First-principles data

Within LAK on r2SCAN geometries, an In atom (bonded to 5 O; 2.58 Å from the defect) at interstitial H (charge -1; as a hydroxyl; nearest metals In at 2.5 Å, In at 2.6 Å, In at 2.6 Å, In at 2.7 Å and In at 3.0 Å) in amorphous In2O3 (remark: such values missed their lab check, which had only other elements; a learned potential made the glass; it may ionize in a larger cell; metals trap two of the electrons, and in HSE06 such forms are almost never as stable as charge +1; includes a lasting rearrangement of the glass) is found to have a ¹¹⁵In quadrupolar coupling constant C_Q of 191 MHz. An In atom (bonded to 5 O; to 6 O without the defect; 2.33 Å from the defect) at an O vacancy (charge 0; the missing O was bonded to 1 In, 1 Ga and 1 Zn; nearest metals Zn at 2.1 Å, In at 2.3 Å, Ga at 2.5 Å, Ga at 2.6 Å and Zn at 3.2 Å) in amorphous 3:2:1 indium-gallium-zinc oxide was studied in LAK on r2SCAN geometries (remark: such values missed their lab check, which had only other elements; a learned potential made the glass), where its ¹¹⁵In quadrupolar coupling constant C_Q equals 303 MHz.